DFT results

scalar-relativistic CCSD(T) gives an isolated pair of neutral B and I atoms (lowest electronic state found, head-on collision, by centre-of-mass energy) (remark: not checked against measurements) a closest-approach distance at 1000 eV of 0.4108 Å and a closest-approach distance at 3000 eV of 0.2578 Å.

r2SCAN+rVV10//rev-vdW-DF2 predicts that the elementary step Si2* → 2 Si* on Al3Sc(111) with mixed Al/Sc termination (remark: not checked against measurements) has an energy change of the surface reaction, each species adsorbed on its own of -1.01 eV.

rev-vdW-DF2 gives the Cu(111) surface reaction iPr-MeAMD(ad) + CH3CH2OH(ad) → H(iPr-MeAMD)(ad) + CH3CH2O(ad) (HiPr-amd: N,N'-diisopropylacetamidine, iPr-amd: N,N'-diisopropylacetamidinate) a length of the breaking O-H bond in the transition state of 1.21 Å, a TS N···H distance (bond formation) of 1.29 Å, a TS imaginary mode frequency with a frozen slab (absolute value) of 721 cm^-1, a net charge on the adsorbate at the saddle point (Bader partitioning) of -0.54 e and a zero-point energy contribution to the forward activation barrier of -0.10 eV.

r2SCAN ΔSCF on r2SCAN+rVV10 geometries predicts that a C atom (bonded to H, 2 C and Ru; one of 5 alike) of intact adsorbed (benzene)(1,3-cyclohexadiene)ruthenium on clean (0001) surface of ruthenium (coverage 0.99 per nm²) (remark: its lab check passed, but had no case like this; partly dissociated, with a bond stretched by over 18%; at best metastable, as a reacted form is lower) has a C 1s binding energy (referenced to the Fermi level, calibrated to one measured line) of 284.12 eV.

ωB97M-V//ωB97X-D3(BJ) gives the gas-phase dissociation In(allyl)3⁻ → In(allyl)2⁻ + allyl (remark: not checked against measurements) a D(0 K) of 1.05 eV.

optB88-vdW//rev-vdW-DF2 predicts that an adlayer of atomic Al on Al-terminated RuAl(100) (1.07 nm² cell) (remark: not checked against measurements) has an E_form per adsorbate (mean, 0.9 nm⁻², μ_Al = bulk Al) of 0.68 eV and an E_form per adsorbate (mean, 13.0 nm⁻², μ_Al = bulk Al) of 0.02 eV.

DD-PBE0 on HSE06 geometries gives a Ti-on-Hf substitution (Ti_Hf) in ordered Hf0.5Zr0.5O2 (space group Pc) (polar orthorhombic phase, Hf and Zr in alternate (001) planes, charge -1, spin 1/2, about C1 symmetry, nucleus: Zr with 7 O at 2.05 to 2.25 Å, 3.42 Å from the atom with the most spin) (remark: hardly checked against measurements for such a metal; the isotropic part is numerically unsure by about 3 MHz; the isotropic part lacks core polarization) an a_iso(⁹¹Zr) of -5.20 MHz.

RPBE ΔSCF on r2SCAN+rVV10 geometries gives a C atom (bonded to 2 H, C and S) of intact adsorbed BuSH on Ir(111) with one fcc-bound O atom per four top-layer Ir atoms (2×2 periodicity) (coverage 0.98 per nm²) (remark: not checked against measurements) a core-level C 1s binding-energy shift (relative to C bonded to 2 H, C and S in gaseous BuSH, after adding the adsorbate-free surface's work function) of -1.02 eV.

r2SCAN+rVV10 predicts that a surface O atom (bonded to Si, and to Si of the adsorbate; 0.8 Å below the adsorbate-free surface's top heavy atom) beside reacted Si2Cl6 (split into Cl5Si2 (on O) and Cl (on Si)) on dehydrated amorphous SiO2 surface exposing strained silicon atoms and bearing 1.4 free OH groups per square nanometer (coverage 0.69 per nm²) (remark: one small patch, and a learned potential made the glass; the surface is metastable, as it has a lower form; other products may be lower) has a d_O-Si of 1.63 Å and an O–Si bond length to the adsorbate of 1.61 Å.

CCSD(T)//ωB97X-D3(BJ) predicts that the gas-phase dissociative ionization e⁻ + SnH3(vinyl) → SnH3 + C2H3⁺ + 2 e⁻ (remark: not checked against measurements) has a thermochemical threshold at 0 K of 11.87 eV.

r2SCAN gives a Ga atom (bonded to 4 O; 3.49 Å from the defect) at interstitial H (charge -1; as a hydroxyl; nearest metals In at 2.5 Å, Zn at 2.6 Å, In at 2.6 Å, Ga at 2.8 Å and Zn at 2.8 Å) in non-crystalline InGaZnO4 formed by cooling at 3 kelvin per picosecond (remark: not checked against measurements; a learned potential made the glass; it may ionize in a larger cell; metals trap two of the electrons, and in HSE06 such forms are almost never as stable as charge +1; without the cell's charged background, about 0.2 eV higher per unit of positive charge; with the core hole its sign may differ) an initial-state contribution to the Ga 1s binding energy shift from the average over Ga atoms in the defect-free film of -0.18 eV and an initial-state gallium 1s core-electron binding energy minus that of the same atom without the defect of -0.09 eV.

r2SCAN+rVV10 gives O3/bixbyite-In2O3(111) (clean surface) (coverage 0.56 per nm², intact) (remark: the program warned about an electronic state; at best metastable, as a reacted form is lower in r2SCAN+rVV10) an adsorption energy E_ads (negative = exothermic) of -1.21 eV.

B2GP-PLYP-D3(BJ)//ωB97X-D3(BJ) predicts that gaseous Ta(OH)3 (name: trihydroxotantalum) (remark: not checked against measurements) has an ionization energy without geometry relaxation of 6.36 eV and an adiabatic ionization energy of 6.25 eV.

r2SCAN+rVV10 gives Al cluster with 4 atoms on H-covered Si(111), at one H per top Si atom (lowest flat-lying form) (remark: the flat form may be barely stable, or a saddle; the flat form isn't level) a shortest Al-Al internuclear distance in the cluster of 2.46 Å, a nearest-neighbor distance to a surface H atom of 1.72 Å, a sum of the Hirshfeld spin moments of the cluster atoms of 0.0 μB and a metal–support adhesion energy of the whole cluster, with the free cluster held in its adsorbed shape (positive if bound) of 1.22 eV.

B2GP-PLYP-D3(BJ)//ωB97X-D3(BJ) predicts that the gas-phase dissociation SnH(OMe)2 → Sn(OMe)2 + H (remark: not checked against measurements) has a bond strength (BDE, 0 K) of 0.76 eV.

LC-ωPBE-D3(BJ)/SMD//B3LYP-D4 gives the cleavage of the Si–O bond by H3PO4 in water for the Si(OSiH3)2F-OSiH3 cluster model of SiO2 (3 further explicit waters, etchant at 1 mol/L, an alternative to the lowest path found, associative path) (remark: this method missed its lab check) an effective activation Gibbs energy at 25 °C (maximum rise above the lowest preceding minimum, reactants included) of 60.2 kJ mol⁻¹.